First-principles data

Crystal	Symmetry	Case	experiment	Method	Remark	Result
monoclinic Cd4GeTe6	Cc	-	-	HSE06+D3	-	magnetic moment per atom 0.00 μB/atom
TbFe2SiC	C2/c	-	-	r²SCAN	-	heat of formation -0.37 eV per atom
rhombohedral HgInTe2	R-3m	-	-	the relaxation of a second structure type (r2SCAN+rVV10)	-	DFT band gap change on transformation to the chalcopyrite structure 0.00 eV; volume change on transformation to the chalcopyrite structure 33.3 %
monoclinic LiLa4ScTiO10	P21	-	-	HSE06	-	calculated band gap Eg 5.09 eV
hexagonal TiHg2(10-10) surface	P6/mmm	-	-	r2SCAN+D4	-	work function φ 3.53 eV
monoclinic FeZrF7	C2/m	-	-	r2SCAN+U+rVV10	-	magnetic moment per atom 0.00 μB/atom
triclinic Rb3K11(Se3)(PO4)4	P1	temperature: 300, doping: 20	-	r²SCAN	-	Fermi surface complexity factor at 300 K for a hole concentration of 10²⁰ cm⁻³ 0.7; (S²σ)_max for hole doping (CRTA, τ = 10 fs, T = 300 K) 5.3 μW/(cm K²); maximum p-type power factor along the best axis at 300 K (τ = 10 fs) 15.8 μW/(cm K²); p-type PF_best/PF_worst at 300 K and the optimal doping for the best axis 1000
monoclinic Ca2TiVO6	P21/c	-	-	r2SCAN+U	the magnetic order is undecided	magnetic moment per atom 0.00 μB/atom
monoclinic Fe3NS2	C2	-	-	r²SCAN	-	modulus of elasticity in shear 30 GPa; elastic modulus (E) 80 GPa
monoclinic La5Cr5O14	C2/c	-	-	r2SCAN+U	-	bulk modulus 166 GPa
tetragonal Y4CN2	P4122	-	-	r2SCAN+rVV10	-	magnetic moment per atom 0.03 μB/atom
Cr2O3	R-3c	transition: Néel	Curie-Weiss temperature = -485 K (Al2O3 type)	HSE06 fit to orders	-	T_N^MF (HSE06, energy mapping) 297 K; Curie-Weiss temperature from HSE06 energy mapping -204 K; spin-wave bandwidth (HSE06, total-energy mapping) 57 meV; spin-wave velocity (HSE06, total-energy mapping) 12.3 km s⁻¹
rhombohedral AlVO3	R3c	-	-	r2SCAN+U	-	mass per unit volume 4.48 g/cm^3; energy relative to competing phases 42 meV/atom
orthorhombic Ca2MnTc3O9	Pnma	-	-	r2SCAN+U	-	maximum local moment m_max 4.22 Bohr magnetons; μ0M 0.00 T; min(E_non-FM) − EFM -189 meV per magnetic atom
hexagonal PrCoSnH2	P63/mmc	-	-	r²SCAN	not an altermagnet	maximum spin polarization of the current over all directions 0.00 %; max. AM spin splitting 0.00 eV; mean altermagnetic band splitting 0.000 eV
BaZn5O	Cmcm	no spin	-	r²SCAN	-	heat of formation -0.76 eV per atom